CoPd intermetallic (R-3m), (11-20) surface plane, film thickness 5.3 Å
functional: GGA-PBEsol
remark: doubtful
spin polarisation near the Fermi level: -76.84 %

cadmium cobalt telluride CdCoTe2 (R3m), (11-20) surface plane, film thickness 6.4 Å
functional: GGA-PBEsol
remark: not the ground state; doubtful
spin polarisation near the Fermi level: -31.45 %

Mn3CoPt2Ni2 intermetallic (C2/m)
functional: GGA-PBEsol
spin polarisation near the Fermi level: -3.20 %
largest spin moment on one atom: 3.181 μB

Co (Fd-3m), (001) surface, 6.0 Å film
functional: GGA-PBE
spin polarisation near the Fermi level: -72.35 %
largest spin moment on one atom: 1.896 μB